DFT results

| Compound | Space group | Functional | Result |
|---|---|---|---|
| Ca3Mn2O7 | Cmc21 | r2SCAN+U | net spin moment 0.00 Bohr magnetons per atom |
| monoclinic BaPtSi<sub>4</sub> | #12 | r²SCAN | 5d-projected local density of states at the Fermi level per eV per barium atom 0.12; 5d-projected local density of states at the Fermi level per eV per platinum atom 0.14; 3p-projected local density of states at the Fermi level per eV per silicon atom 0.13 |
| V2RhPd2 | I4/mmm | r²SCAN | V 3d orbital occupancy per atom 3.8; normalized first moment of the occupied V 3d projected density of states about E<sub>F</sub> -1.83 eV; Rh 4d orbital occupancy per atom 8.2; normalized first moment of the occupied Rh 4d projected density of states about E<sub>F</sub> -3.29 eV; Pd 4d orbital occupancy per atom 9.3; normalized first moment of the occupied Pd 4d projected density of states about E<sub>F</sub> -3.26 eV |
| tetragonal ScIn<sub>2</sub>Sn | #123 | r²SCAN | cell volume per atom 23.2 Å^3/atom |
| orthorhombic Nb<sub>2</sub>IrZn | #47 | r²SCAN | reflectivity at 450 nm 52 %; reflectivity at 550 nm 54 %; reflectivity at 633 nm 56 %; reflectivity at 650 nm 56 % |
| trigonal RbAlW<sub>2</sub>O<sub>8</sub> (rubidium aluminium tungstate) | #164 | r²SCAN | average Bader charge of Rb 0.90 e; average Bader charge of Al 2.62 e; average Bader charge of W 2.98 e; average Bader charge of O -1.18 e |
| rhombohedral TlErSe<sub>2</sub> | #166 | r2SCAN+rVV10 | E<sub>form</sub> -1.60 eV atom⁻¹ |
| C12H17NO3 | P-1 | HSE06 | calculated direct gap E<sub>g</sub>^dir 4.90 eV; bandgap calculated with spin–orbit coupling (SOC) 4.87 eV |